At the WC level, tetragonal Pb2FeO2F2 (I4/mmm) shows a computed energy gap of 0.00 eV. At the r2SCAN+D3(BJ) level, orthorhombic CuSiO3 (Pmma) (+0.5% biaxial strain parallel to (001)) (remark: not the ground state) shows a magnetic moment per atom of 0.20 μ_B/atom. At the PBEsol+DMFT level, rhombohedral NaLi2MoF6 (R-3) (under uniaxial strain of -1.5% in the [0001] direction) shows a maximum dynamically screened moment of a d shell in the paramagnetic state of 2.875 μB and a max. d-shell μ_inst of 2.967 μB. At the DFT (LDA) level, ZrTaHf2 (Fm-3m) shows a cell volume per atom of 19.5 A^3/atom. According to HSE06+D3(BJ), Al2S2Te (C2/m) has a bulk modulus B of 40 GPa. At the hybrid DFT (HSE06) level, orthorhombic LuWN3 (Ama2) shows a computed energy gap of 2.47 eV. According to DFT-PBEsol, trigonal Mg2CdZn3O6 (P3m1) (-0.8% biaxial strain parallel to (10-10)) has a lowest zone-center optical phonon frequency (negative if imaginary) of 63.16 1/cm, a mean electronic dielectric constant ε_∞ of 4.797 and an orientationally averaged refractive index in the long-wavelength limit of 2.190. According to hybrid DFT (HSE06), Ga2TeSSe (Cc) has a computed energy gap of 2.55 eV.